Formula	Symmetry	Functional	V/N [Å³/atom]
SnGeTe$_2$	R$\bar{3}$m	LDA	27.9